DFT results

amorphous TiO2 surface with an OH density of 4.1 nm⁻², reaction O-H* + RuCpEt(CO)2 → O-RuEt(CO)2* + CpH (RuCpEt(CO)2 = dicarbonyl(cyclopentadienyl)(ethyl)ruthenium), 1.46 nm² cell by r2SCAN+rVV10 (remark: one patch of a glass that a learned potential made) -> Ru–O bond length of the newly formed bond in the product 1.94 Å
amorphous InGaZnO4 surface with an OH density of 6.9 nm⁻², reaction Ru(tmm)(CO)3 → Ru(tmm)(CO)2* + CO (Ru(tmm)(CO)3 = tricarbonyl(trimethylenemethane)ruthenium), 1.16 nm² cell by r2SCAN+rVV10 (remark: one patch of a glass that a learned potential made; the slab has a lower form) -> Ru–O bond length of the newly formed bond in the product 2.23 Å
amorphous Al2O3 surface with an OH density of 7.2 nm⁻², reaction Ru(chd)(CO)3 → Ru(chd)(CO)2* + CO (Ru(chd)(CO)3 = tricarbonyl(1,3-cyclohexadiene)ruthenium), 1.11 nm² cell by r2SCAN+rVV10 (remark: one patch of a glass that a learned potential made; other bonds change too; the slab has a lower form) -> Ru–O bond length of the newly formed bond in the product 2.25 Å
Cu2O(100) with 5.6 bridging OH/nm² (model of native copper oxide), reaction Ru(acac)2(CO)2 → Ru(acac)(CO)2* + acac* (Ru(acac)2(CO)2 = bis(acetylacetonato)dicarbonylruthenium), 1.43 nm² cell by r2SCAN+rVV10 -> Ru–O bond length of the newly formed bond in the product 2.11 Å, O–Cu bond length of the newly formed bond in the product 2.17 Å
amorphous HfO2 surface with an OH density of 6.7 nm⁻², reaction O-H* + RuCpEt(CO)2 → O-Ru(C5H5)(CO)2* + C2H6 (RuCpEt(CO)2 = dicarbonyl(cyclopentadienyl)(ethyl)ruthenium), 1.19 nm² cell by r2SCAN+rVV10 (remark: one patch of a glass that a learned potential made) -> Ru–O bond length of the newly formed bond in the product 2.10 Å
amorphous Ta2O5 surface with an OH density of 4.7 nm⁻², reaction O-H* + Ru(EtCp)2 → O-Ru(EtCp)* + EtCpH (Ru(EtCp)2 = bis(ethylcyclopentadienyl)ruthenium), 1.27 nm² cell by r2SCAN+rVV10 (remark: one patch of a glass that a learned potential made; the slab has a lower form) -> Ru–O bond length of the newly formed bond in the product 2.09 Å
TiN(111) surface with a full O monolayer at bulk-continuation N sites, one in three O present as O-H, reaction O-H* + RuCpEt(CO)2 → O-Ru(C5H5)(CO)2* + C2H6 (RuCpEt(CO)2 = dicarbonyl(cyclopentadienyl)(ethyl)ruthenium), 0.93 nm² cell by r2SCAN+rVV10 -> Ru–O bond length of the newly formed bond in the product 2.22 Å
amorphous SiO2 surface with an OH density of 4.1 nm⁻², reaction Ru(cymene)(chd) → Ru(cymene)* + chd (with further changes of bonds; Ru(cymene)(chd) = (1,3-cyclohexadiene)(p-cymene)ruthenium), 1.45 nm² cell by r2SCAN+rVV10 (remark: one patch of a glass that a learned potential made; other bonds change too; the slab has a lower form) -> Ru–O bond length of the newly formed bond in the product 2.04 Å